At the r2SCAN meta-GGA level, trigonal Hf2N2Se (P-3m1, No. 164) shows a cell parameter a of 3.602 Å, a unit cell dimension c of 6.614 Å, a crystallographic density Dx of 10.37 g/cc, an average nearest-neighbor distance ⟨dNN⟩ of 2.277 Å and a shortest Hf nearest-neighbor distance of 2.122 Å.
In the lab, CaZn2P2 (P-3m1) shows a = 4.038, c = 6.836 Å (CaAl2Si2 type, X-ray diffraction). According to DFT (PBEsol), trigonal CaZn2P2 (P-3m1, No. 164) has a cell parameter a of 3.986 Å, a unit cell dimension c of 6.733 Å, a crystallographic density Dx of 4.171 g/cc, an average nearest-neighbor distance ⟨dNN⟩ of 2.506 Å, a shortest Zn–neighbor distance in the first coordination shell of 2.408 Å and a longest Zn–neighbour distance in the first coordination sphere of 2.503 Å.
At the HSE06 hybrid DFT level, tetragonal ordered In0.5Al0.5P (I-42d, No. 122) (-3% (001) biaxial strain) shows a cell parameter a of 5.515 Å, a unit cell dimension c of 11.66 Å, a crystallographic density Dx of 3.815 g/cc, an average nearest-neighbor distance ⟨dNN⟩ of 2.395 Å, a shortest In–neighbor distance in the first coordination shell of 2.523 Å and a longest In–neighbour distance in the first coordination sphere of 2.523 Å.
Measurements on ZnS (F-43m) find a = 5.41 Å (cubic, 300 K) and a density of 4.1 g/cm³ (β (cubic), theoretical density). According to r2SCAN meta-GGA, cubic ZnS has a cell parameter a of 5.387 Å, a crystallographic density Dx of 4.139 g/cc, an average nearest-neighbor distance ⟨dNN⟩ of 2.333 Å and a mean interatomic distance between zinc and its 4 nearest neighbouring atoms of 2.333 Å.